InSbF6 (No. 148), on the lattice of InAsF6 by GGA-PBEsol (remark: doubtful) => hole mass (harmonic mean over directions) 4.234 m_e
Ag2CdSiS3Te (No. 7) by GGA-PBEsol (remark: doubtful) => hole mass (harmonic mean over directions) 0.925 m_e
Al4ZrGeO10 (No. 38) by DSH => computed smallest direct gap 7.418 eV
MnFeAu4Ga2 (P4/mmm) by HSE => computed band gap 0.00 eV
CSe2 (R-3m) by DFT-LDA => volume 25.4 Å³ per atom
Ag3In2 (P-3m1) by r²SCAN => lattice constant a 4.629 Å, lattice constant c 5.691 Å, density 8.700 g/cm³, mean distance to the nearest neighbour 2.820 Å, shortest distance from Ag to another atom 2.808 Å
Bi2YS4Cl (C2/m), at 1 GPa by M06-HF => computed band gap 6.89 eV
Fe3GaC2 (No. 194) by HSE (remark: doubtful) => volume 10.1 Å³ per atom
BiSb3SeTe5, two-dimensional (2D) nanosheet by r²SCAN => mean electron effective mass 0.12 electron masses
TaRh (No. 123) by TM => formation energy -0.46 eV per atom
Y2TiNb3Ge4 (No. 21) by r²SCAN => computed band gap 0.00 eV
RbNiO6I (P312), at 4.5 GPa by HSE => volume 14.2 Å³ per atom
perovskite CdTiO3 (No. 62) by GGA-PBEsol => energy relative to the Pna21 structure 0.67 meV/atom
Sc3CoAu2 (No. 123) by GGA-PBEsol (remark: doubtful) => magnetocrystalline anisotropy (positive for an easy axis) 0.001 meV/atom
Al3LuSc2O9 (P3m1) by HSE => volume 11.8 Å³ per atom
Zr5NbC5 (C2/m) by GGA-PBEsol => bulk modulus 219 GPa
Ga6BP6Sb (R3m) by r²SCAN => formation energy -0.30 eV per atom
GeSi3C3 (No. 160), at 5 GPa by r²SCAN => lattice constant a 2.983 Å, lattice constant c 64.10 Å, density 3.890 g/cm³, mean distance to the nearest neighbour 1.905 Å, shortest distance from Ge to its first shell of neighbours 1.900 Å, longest distance from Ge to its first shell of neighbours 2.983 Å
Sn3Si3N8 (No. 5), +0.5% uniaxial strain along [001] by GW (G0W0@r²SCAN) => computed band gap 2.85 eV
Sn2NiF6 (P-3), spins ferromagnetic by r²SCAN+rVV10 => volume 13.8 Å³ per atom
C4H8N10S8 (No. 2) by HSE06+D3(BJ) => computed smallest direct gap 2.021 eV
MnRh5Au2 (No. 139) by GGA-PBEsol (remark: not the ground state) => elastic constant C13 180.3 GPa, elastic constant C33 316.3 GPa, elastic constant C44 118.9 GPa, largest spin moment on one atom 2.618 μB, Poisson's ratio (Hill average) 0.308, longitudinal speed of sound in a polycrystal 5.117 km/s
SrTaSb2 (No. 166) by MACE-MPA-0 (machine-learned potential) => formation energy -0.29 eV per atom
Fe12Si5 (R32) by LAK => net magnetic moment 1.70 μB per atom